the aqueous conversion of [W(OH)4(H2O)2] (distorted octahedral, triplet) to [W(OH)4(H2O)] (trigonal bipyramidal, triplet), balanced by liquid water by ωB97M-V/SMD//B3LYP-D4 with no outer waters (remark: not checked against measurements) -> standard ΔG at 25 °C 7.5 kJ mol⁻¹
the aqueous conversion of [Al(C2H5O7P2)(H2O)4] (octahedral, singlet, ligand bound by 2 phosphoryl O, protonated at alcohol O and phosphoryl O) to [Al(C2H6O7P2)(OH)(H2O)4] (octahedral, singlet, ligand bound by 1 phosphoryl O, protonated at alcohol O and phosphoryl O ×2), balanced by liquid water; ligand, in any protonation state: 1-hydroxyethane-1,1-diphosphonate by PBE0-D3(BJ)/SMD//B3LYP-D4 with no outer waters (remark: not checked against measurements) -> standard ΔG at 25 °C 18.9 kJ mol⁻¹
aqueous conversion of [Fe(NO3)(OH)(H2O)4]⁺ (octahedral, sextet, ligand bound by 1 O) to [Fe(NO3)(OH)(H2O)4]⁺ (pentagonal bipyramidal, sextet, ligand bound by 2 O), ligand, in any protonation state: nitrate by LC-ωPBE-D3(BJ)/SMD//B3LYP-D4 with no outer waters (remark: not checked against measurements; a structure keeps a stray imaginary mode) -> standard ΔG at 25 °C 2.1 kJ mol⁻¹
aqueous conversion of [B(C4H4O6)(OH)2]⁻ (tetrahedral, singlet, ligand bound by 1 alcohol O and 1 carboxyl O, protonated at alcohol O and carboxyl O) to [B(C4H3O6)(OH)(H2O)]⁻ (tetrahedral, singlet, ligand bound by 1 alcohol O and 1 carboxyl O, protonated at alcohol O), balanced by liquid water; ligand, in any protonation state: L-tartrate by ωB97M-V/SMD//B3LYP-D4 with 12 explicit outer waters and a learned potential's vibrations (remark: not checked against measurements; unsure by about 10 kJ/mol) -> standard ΔG at 25 °C 3.0 kJ mol⁻¹
aqueous conversion of [Cu(C3H2O4)2(H2O)]³⁻ (T-shaped, singlet, ligand bound by 2 carboxyl O) to [Cu(C3H2O4)2]³⁻ (tetrahedral, singlet, ligand bound by 4 carboxyl O), balanced by liquid water; ligand, in any protonation state: malonate by r²SCAN-D4/SMD//B3LYP-D4 with no outer waters (remark: not checked against measurements) -> standard ΔG at 25 °C -1.6 kJ mol⁻¹
aqueous conversion of [Ru(SO4)(OH)(H2O)4] (octahedral, doublet, ligand bound by 1 sulfuryl O) to [Ru(SO4)(OH)(H2O)3] (octahedral, doublet, ligand bound by 2 sulfuryl O), balanced by liquid water; ligand, in any protonation state: sulfate by LC-ωPBE-D3(BJ)/SMD//B3LYP-D4 with no outer waters (remark: not checked against measurements) -> standard ΔG at 25 °C 11.4 kJ mol⁻¹
aqueous conversion of [Cu(C3H10N2)(H2O)3]²⁺ (square pyramidal, doublet, ligand bound by 2 amine N) to [Cu(C3H10N2)(H2O)2]²⁺ (square planar, doublet, ligand bound by 2 amine N), balanced by liquid water; ligand, in any protonation state: 1,3-diaminopropane by LC-ωPBE-D3(BJ)/SMD//B3LYP-D4 with no outer waters (remark: not checked against measurements; a structure keeps a stray imaginary mode) -> standard ΔG at 25 °C 8.1 kJ mol⁻¹
aqueous conversion of [Zn(C3H2O4)(H2O)4] (octahedral, singlet, ligand bound by 2 carboxyl O) to [Zn(C3H2O4)(H2O)5] (octahedral, singlet, ligand bound by 1 carboxyl O), balanced by liquid water; ligand, in any protonation state: malonate by LC-ωPBE-D3(BJ)/SMD//B3LYP-D4 with no outer waters (remark: not checked against measurements) -> standard ΔG at 25 °C 32.4 kJ mol⁻¹
aqueous conversion of [In(C5H10NO2S)(H2O)4]²⁺ (pentagonal bipyramidal, singlet, ligand bound by 1 amine N, 1 carboxyl O and 1 thioether S) to [In(C5H10NO2S)(H2O)3]²⁺ (octahedral, singlet, ligand bound by 1 amine N, 1 carboxyl O and 1 thioether S), balanced by liquid water; ligand, in any protonation state: L-methioninate by LC-ωPBE-D3(BJ)/SMD//B3LYP-D4 with no outer waters (remark: not checked against measurements) -> standard ΔG at 25 °C -15.4 kJ mol⁻¹
aqueous conversion of [Zn(OH)2(H2O)3] (distorted trigonal bipyramidal, singlet) to [Zn(OH)2(H2O)] (T-shaped, singlet), H₂O(l) used to balance the equation by LC-ωPBE-D3(BJ)/SMD//B3LYP-D4 with no outer waters (remark: not checked against measurements) -> standard ΔG at 25 °C -2.1 kJ mol⁻¹
aqueous conversion of [Si(OH)3(H2O)2]⁺ (trigonal bipyramidal, singlet) to [Si(OH)3(H2O)]⁺ (tetrahedral, singlet), H₂O(l) used to balance the equation by r²SCAN-D4/SMD//B3LYP-D4 with no outer waters (remark: not checked against measurements) -> standard ΔG at 25 °C 9.7 kJ mol⁻¹
aqueous conversion of [Mn(C2O4)(H2O)4] (octahedral, sextet, ligand bound by 2 carboxyl O) to [Mn(C2O4)(H2O)5] (pentagonal bipyramidal, sextet, ligand bound by 2 carboxyl O), balanced by liquid water; ligand, in any protonation state: oxalate by r²SCAN-D4/SMD//B3LYP-D4 with no outer waters (remark: not checked against measurements) -> standard ΔG at 25 °C 17.7 kJ mol⁻¹
aqueous conversion of [Cu(C3H4N2)(H2O)4]²⁺ (square pyramidal, doublet, ligand bound by 1 ring N, protonated at ring N) to [Cu(C3H4N2)(H2O)5]²⁺ (octahedral, doublet, ligand bound by 1 ring N, protonated at ring N), balanced by liquid water; ligand, in any protonation state: imidazole by PBE0-D3(BJ)/SMD//B3LYP-D4 with no outer waters (remark: not checked against measurements) -> standard ΔG at 25 °C 2.5 kJ mol⁻¹
aqueous conversion of [Cu(HPO4)(H2O)4] (square pyramidal, doublet, ligand bound by 1 phosphoryl O, protonated at phosphoryl O) to [Cu(HPO4)(H2O)4] (octahedral, doublet, ligand bound by 2 phosphoryl O, protonated at phosphoryl O), ligand, in any protonation state: phosphate by ωB97M-V/SMD//B3LYP-D4 with 12 explicit outer waters and a learned potential's vibrations (remark: not checked against measurements; unsure by about 10 kJ/mol) -> standard ΔG at 25 °C 4.0 kJ mol⁻¹
the aqueous conversion of [Ti(C4H3O6)(OH)2(H2O)]⁻ (octahedral, singlet, ligand bound by 1 alcohol O and 2 carboxyl O, protonated at alcohol O) to [Ti(C4H3O6)(OH)2(H2O)2]⁻ (octahedral, singlet, ligand bound by 1 alcohol O and 1 carboxyl O, protonated at alcohol O), balanced by liquid water; ligand, in any protonation state: L-tartrate by ωB97M-V/SMD//B3LYP-D4 with 12 explicit outer waters and a learned potential's vibrations (remark: not checked against measurements; unsure by about 10 kJ/mol) -> standard ΔG at 25 °C 14.0 kJ mol⁻¹
aqueous conversion of [Ta(C2H4NO2)(OH)4] (octahedral, singlet, ligand bound by 1 O on N and 1 carbonyl O, protonated at amide N) to [Ta(C2H4NO2)(OH)4(H2O)] (pentagonal bipyramidal, singlet, ligand bound by 1 O on N and 1 carbonyl O, protonated at amide N), balanced by liquid water; ligand, in any protonation state: acetohydroxamate by ωB97M-V/SMD//B3LYP-D4 with 12 explicit outer waters and a learned potential's vibrations (remark: not checked against measurements; unsure by about 10 kJ/mol) -> standard ΔG at 25 °C 33.0 kJ mol⁻¹